[PBE] Heusler TiRu2Al in Fm-3m: E_form = -0.74 eV atom⁻¹
[LDA] Ge3Ga2Te6 in R3m (remark: doubtful: it includes the strain energy of another functional's geometry): E_form = -0.13 eV atom⁻¹